{"formula": "monoclinic Cs5OBr2", "sg": "C2", "xc": "r2SCAN+rVV10", "volume [Å³/atom]": 53.3}